[r²SCAN] orthorhombic Al3Cd4GaY4 in Imm2: density of states within about 0.4 eV of the Fermi energy = 0.544 states/eV per atom
[DFT-LDA] SrAuSbSe3 in P21/m, neutral Sb vacancy, 24-atom cell: density of states within about 0.4 eV of the Fermi energy = 0.386 states/eV per atom
[AM05] tetragonal Co3CuNi4 in P4mm, Pt_Ni center (next to 4 Cu and 8 Ni), 25% Pt: density of states within about 0.4 eV of the Fermi energy = 1.211 states/eV per atom, spin polarization ratio near the Fermi energy = -56.26 %, net magnetic moment of the simulation cell (spin only) = 6.821 μ_B, maximum site-projected spin moment = 1.686 μ_B
[optPBE-vdW] monoclinic C8Ta5Zr3 in C2/m, neutral V_Ta center (site 1 of 3), 48-atom cell: density of states within about 0.4 eV of the Fermi energy = 0.268 states/eV per atom
[DFT-LDA] tetragonal LaPdRuSi2 in I-4m2: density of states within about 0.4 eV of the Fermi energy = 0.588 states/eV per atom
[GGA-PBEsol] tetragonal Si2SnY5 in I4/mcm (remark: doubtful: it relaxed to a cell whose proportions differ from the given one's by over 8%): density of states within about 0.4 eV of the Fermi energy = 1.116 states/eV per atom
[vdW-DF] orthorhombic Ir2V3 in Fmmm: density of states within about 0.4 eV of the Fermi energy = 0.937 states/eV per atom
[vdW-DF3-opt2] trigonal MoRu2 in P3m1: density of states within about 0.4 eV of the Fermi energy = 0.926 states/eV per atom
[HSE] Ga4Al2N5As in P3m1, C substituting for N (site 5 of 5), 1 in 15: density of states within about 0.4 eV of the Fermi energy = 0.032 states/eV per atom
[HSE12s] tetragonal MnRh2Ti3 in P4/mmm, neutral V_Ti center (8-fold site), 24-atom cell: density of states within about 0.4 eV of the Fermi energy = 0.295 states/eV per atom
[GGA-PBEsol] ScNb2Al in P4/mmm, Ti substituting for Sc, 1 in 8: density of states within about 0.4 eV of the Fermi energy = 0.870 states/eV per atom
[r2SCAN+D3(BJ)-ATM] orthorhombic Ag14GaSn in Amm2, neutral V_Ag center (site 4 of 7), 32-atom cell: density of states within about 0.4 eV of the Fermi energy = 0.278 states/eV per atom
[HSE12s] tetragonal Ir4ScY3 in P4/mmm, neutral O_i center, 32-atom cell: density of states within about 0.4 eV of the Fermi energy = 0.282 states/eV per atom
[r²SCAN] AlB2-type B2Mg, Cu_Mg center, 6.25% Cu: density of states within about 0.4 eV of the Fermi energy = 0.218 states/eV per atom
[DFT-LDA] rhombohedral GeSb2Te4 in R-3m, under +1.5% of biaxial strain in the (0001) plane (on the ordered crystal's own axes): density of states within about 0.4 eV of the Fermi energy = 0.447 states/eV per atom
[GGA-PBEsol] WC-type MoN in P-6m2, Sc substituting for Mo, 12.5% Sc: density of states within about 0.4 eV of the Fermi energy = 0.435 states/eV per atom
[GGA-PBEsol] hexagonal Bi2MnSc3Zr3 in P-62m: density of states within about 0.4 eV of the Fermi energy = 1.104 states/eV per atom, spin polarization ratio near the Fermi energy = 3.42 %, maximum site-projected spin moment = 0.941 μ_B
[vdW-DF] trigonal Al2Cu3Ni in P3m1: density of states within about 0.4 eV of the Fermi energy = 0.510 states/eV per atom
[GGA-PBEsol] cubic AgAuMgZr in F-43m: density of states within about 0.4 eV of the Fermi energy = 0.477 states/eV per atom
[WC] trigonal Ag3Pd2Pt in P-3m1, neutral Ag_Pt center, 36-atom cell: density of states within about 0.4 eV of the Fermi energy = 0.627 states/eV per atom
[GGA-PBEsol] rhombohedral La3Rh8Sr in R3m, neutral V_La center (next to 1 La, 12 Rh and 3 Sr), 36-atom cell: density of states within about 0.4 eV of the Fermi energy = 0.918 states/eV per atom
[r2SCAN+SOC] tetragonal CuSb3Ti2 in P-4m2, As_Sb center (5-fold site), 1 in 12: density of states within about 0.4 eV of the Fermi energy = 0.652 states/eV per atom
[r2SCAN+rVV10] cubic Cu3Ir4O12 in Im-3, neutral V_Cu center, 38-atom cell: density of states within about 0.4 eV of the Fermi energy = 0.762 states/eV per atom
[r²SCAN] ZrPd14Sn in P4/mmm, neutral Pd vacancy (site 3 of 5), 32-atom cell: density of states within about 0.4 eV of the Fermi energy = 0.927 states/eV per atom